Calculated properties

[PBEsol] SiO2(101) (α-cristobalite, 4.9 single silanols/nm²), band of the Si-O stretch of OH bonded to Si (2 modes per cell) at the reacting site before the step Hf-O-H* + GaMe3 → Hf-O-GaMe2* + CH4 (earlier: HfCl4 binds at O-H and loses Cl as HCl, then H2O replaces the grafted group's Cl with OH, releasing HCl (three times)), A_cell = 1.6 nm²: mean length of the bonds involved in the stretch = 1.623 Å